DFT results

natrolite (Na2Al2Si3O10·2H2O) was studied in r2SCAN + SOC, where its valence-band spin splitting Δv equals 0.00 meV and its spin splitting ΔCB equals 0.00 meV.
CsTlZnBr4 [P21/m] was studied in r2SCAN + SOC, where its valence-band spin splitting Δv equals 0.00 meV, its spin-splitting parameter α of the valence band equals 0.00 eV Å, its spin splitting ΔCB equals 0.00 meV and its spin-splitting coefficient αCB equals 0.00 eV Å.
Within r2SCAN + SOC, Ag2ZnSnS4 [I-42m] is found to have a valence-band spin splitting Δv of 0.00 meV, a spin-splitting parameter α of the valence band of 0.06 eV Å, a spin splitting ΔCB of 0.00 meV and a spin-splitting coefficient αCB of 0.19 eV Å.
Na6(SO4)2IF [No. 225] was studied in r2SCAN + SOC, where its valence-band spin splitting Δv equals 0.00 meV, its spin-splitting parameter α of the valence band equals 0.00 eV Å, its spin splitting ΔCB equals 0.00 meV and its spin-splitting coefficient αCB equals 0.00 eV Å.